Computed values

Formula	System	Method	Remark	Core-level Ru 3d5/2 binding energy (from the Fermi level, calibrated to one measured line) [eV]	Core-level Ru 3d5/2 binding-energy shift (relative to the substrate's own line) [eV]
Ru(0001) (clean surface)	surface Ru atom (bonded to 2 H and 9 Ru; level with the adsorbate-free surface's top heavy atom) beside reacted SiH3(NEt2) (split into C4H10NSi (on Ru) and 3 × H (on Ru)), coverage 0.99 per nm²	PBEsol ΔSCF on r2SCAN+rVV10 geometries	its lab check passed, but had no case like this; other products may be lower	279.72	-0.28